* bare (100) face of TiN vs. amorphous SiO2 with 4.1 OH per nm², initial uptake of RuO4 after the inhibitor N,N-dimethylaniline (100 Pa; a layer with a one-molecule gap in each cell wherever it stays), under 10 Pa of precursor: transition-state theory on rev-vdW-DF2//r2SCAN+rVV10 (no better than guessing on published processes) (remark: this method missed its lab check on sticking probabilities; first steps on ideal surfaces, not a film's selectivity; one patch of a glass that a learned potential made; the limits are for a further step that takes 1 s or no time; the slab has a lower form; this approach missed its lab check on selectivity) lower bound on log₁₀(r_TiN(100)/r_SiO2) at 150 °C 12.2, lower bound on log₁₀(r_TiN(100)/r_SiO2) at 250 °C 10.7, lower bound on log₁₀(r_TiN(100)/r_SiO2) at 350 °C 9.6, upper-bound log10 uptake-rate ratio TiN(100)/SiO2 at 150 °C 24.7, upper-bound log10 uptake-rate ratio TiN(100)/SiO2 at 250 °C 23.1, upper-bound log10 uptake-rate ratio TiN(100)/SiO2 at 350 °C 21.9
* product complex for the gas-phase ligand-exchange reaction ZrCl4 + Al(CH3)3 → Zr(CH3)Cl3 + Al(CH3)2Cl, multiplicity = 1: r2SCAN-D4//ωB97X-D3(BJ) (remark: not checked against measurements) H_rel (298 K, separated reactants as zero) -74.5 kJ mol⁻¹
* gas-phase dissociation IrMe(CO)4 → IrMe(CO)3 + CO: ωB97M-V//ωB97X-D3(BJ) (remark: not checked against measurements) bond strength (BDE, 0 K) 0.83 eV
* 4H-SiC (space group P63mc), Mg on Si's site, 4H polytype, charge +1, spin 3/2, on the quasi-cubic site of Si, about C3v symmetry, nucleus: C with 4 Si at 1.88 to 1.90 Å, 2.91 Å from the atom with the most spin, mean of 6 alike: PBEsol on HSE06 geometries A_iso(¹³C) 2.46 MHz, dipolar part of the ¹³C hyperfine interaction, (A∥ − A_iso)/2 2.14 MHz, Voronoi spin population of the atom 0.070 electrons
* GaN, nickel replacing gallium (NiGa), charge state 0, 3 unpaired spins, defect concentration 1e20 cm⁻³, isotropic average: HSE06 (partly with r2SCAN force constants) + T-matrix and Boltzmann transport (remark: the same calculation in r2SCAN missed its lab check; leaves out scattering by the defect's spin or reorientation) lattice thermal conductivity suppression (1 − κ_L/κ_L,0) at 300 K 6.6 %, excess thermal resistivity at 300 K 0.30 m K/kW
* bare, unpassivated (110) RuAl, C atom (bonded to 3 H and C) of intact adsorbed HNEtMe, adsorbed at an areal density of 1.00/nm²: r2SCAN on r2SCAN+rVV10 geometries ground-state Bader charge of C 0.00 e, final-state Bader charge of C, including the core-hole charge -1.11 e, core-hole-induced increase in the adsorbate's Bader electron count (overestimates CT) 0.38
* an adlayer of NH2 on Al/Ni-terminated NiAl(110), 0.94 nm² cell: r2SCAN+rVV10//rev-vdW-DF2 (remark: not checked against measurements; the surface itself rearranges; at best metastable in rev-vdW-DF2; may be far too high, as forms that rebuild the surface were set aside) mean energy of formation per adsorbate from NH3(g) and H2(g) at 13.8 per nm² 0.02 eV
* amorphous In-Ga-Zn oxide (In:Ga:Zn = 5:1:3), In atom (bonded to 6 O; 2.58 Å from the defect) at an O vacancy (charge 0; the missing O was bonded to 4 In; nearest metals In at 1.7 Å, In at 1.9 Å, In at 2.1 Å, In at 2.6 Å and Zn at 3.2 Å): r²SCAN (remark: such values missed their lab check, which had only other elements; a learned potential made the glass; it may ionize in a larger cell) indium-115 quadrupolar coupling C_Q 162 MHz, η_Q 0.89